First-principles data

PdPt₃Au₂Zn₂ (I4mm, tetragonal) was studied in HSE (remark: doubtful: it includes the strain energy of another functional's geometry), where its energy of mixing from Pd2AuZn and Pt2AuZn in the P4/mmm structure equals 0.755 meV/atom.